Computed values

compound; system; method; remark; shortest bond from adsorbate Ga to surface W [Å]
GaEt3 adsorbed on bare W(110); intact molecule, surface coverage 0.88 nm^-2; rev-vdW-DF2; at best metastable, as a reacted form is lower in r2SCAN+rVV10; 2.71